First-principles data

Crystal	Space group	System	Method	Result
cubic Laves phase NbCo<sub>2</sub>	-	-	LDA	density of states within about 0.2 eV of the Fermi level 1.521 states/eV per atom
AgH	P6<sub>3</sub>/mmc, no. 194	-	PBEsol	density of states within about 0.2 eV of the Fermi level 0.132 states/eV per atom
InGa2B2As5	R3m	on the lattice of InGa2B2P5	SCAN+rVV10	density of states within about 0.2 eV of the Fermi level 0.085 states/eV per atom
NbIrZn	Cmcm, no. 63	-	PBEsol	density of states within about 0.2 eV of the Fermi level 0.496 states/eV per atom; shear modulus (Hill average) 75.03 GPa; Young's modulus (Hill average) 202.0 GPa; Drude plasma energy (mean over directions) 4.563 eV; resistivity times mean free path, ρλ (mean over directions) 12.28 10⁻¹⁶ Ω m²; Poisson's ratio (Hill average) 0.346